[r2SCAN+rVV10] CaY₂Pd₂ in R3̄, nonmagnetic calculation: mass density = 5.89 g/cm³, atomization energy per atom = 4.63 eV per atom, density of states at the Fermi level = 0.883 per eV per atom
[r2SCAN+U] K₂Zn₂Mo₃O₁₂ in P2₁/c: mass density = 3.74 g/cm³, energy relative to the most stable decomposition products = -9 meV atom⁻¹
[r2SCAN] Mn2VAl in Fm-3m: mass density = 5.62 g/cm³, atomization energy per atom = 4.04 eV per atom, density of states at the Fermi level = 0.418 per eV per atom
[r2SCAN] Rh3BSb in P-1: mass density = 10.46 g/cm³, energy relative to the most stable decomposition products = 4 meV atom⁻¹, atomization energy per atom = 5.42 eV per atom, density of states at the Fermi level = 0.32 per eV per atom
[r2SCAN+rVV10] ZnCr2O4 in Fd-3m: mass density = 5.43 g/cm³, energy relative to the most stable decomposition products = -55 meV atom⁻¹, atomization energy per atom = 5.26 eV per atom; vs experiment: density = 5290 kg/m³
[r2SCAN] Hf₂AlN MAX phase: mass density = 10.59 g/cm³, energy relative to the most stable decomposition products = 33 meV atom⁻¹, atomization energy per atom = 6.50 eV per atom, density of states at the Fermi level = 0.34 per eV per atom
[HSEsol] Pb11ZnSn4Te16 in Cm: mass density = 7.67 g/cm³, energy relative to the most stable decomposition products = 28 meV atom⁻¹
[r2SCAN+rVV10] Ba₈As₅Cl in I4̄: mass density = 5.15 g/cm³, energy relative to the most stable decomposition products = -35 meV atom⁻¹, atomization energy per atom = 4.04 eV per atom
[r2SCAN+rVV10] MoGa15Si8Te8 in C2: mass density = 4.86 g/cm³, energy relative to the most stable decomposition products = 165 meV atom⁻¹, atomization energy per atom = 3.53 eV per atom
[r2SCAN] HoMgIn in P6̄2m: mass density = 6.76 g/cm³, energy relative to the most stable decomposition products = -98 meV atom⁻¹, density of states at the Fermi level = 0.13 per eV per atom
[r2SCAN] AcNbO4 in I41/a: mass density = 6.94 g/cm³, energy relative to the most stable decomposition products = -105 meV atom⁻¹, atomization energy per atom = 6.98 eV per atom
[r2SCAN] ordered GaSb₀.₅P₀.₅ in I4̄2d: mass density = 5.03 g/cm³, energy relative to the most stable decomposition products = 37 meV atom⁻¹, atomization energy per atom = 3.25 eV per atom
[r2SCAN] Tb₃GeSe₂ in Immm: mass density = 7.92 g/cm³, energy relative to the most stable decomposition products = -24 meV atom⁻¹, density of states at the Fermi level = 0.27 per eV per atom
[r2SCAN] Li₂₄FeNb₇O₂₈ in P1: mass density = 3.73 g/cm³, energy relative to the most stable decomposition products = 94 meV atom⁻¹, atomization energy per atom = 5.19 eV per atom
[r2SCAN] Dy₃Cu₄Sn₄ in Immm: mass density = 9.00 g/cm³, energy relative to the most stable decomposition products = -11 meV atom⁻¹, density of states at the Fermi level = 0.19 per eV per atom
[r2SCAN+D4] MoTe2 in P21/m: mass density = 7.39 g/cm³, energy relative to the most stable decomposition products = 15 meV atom⁻¹, density of states at the Fermi level = 0.20 per eV per atom; vs experiment: density = 7.67 g/cm³ (β, monoclinic)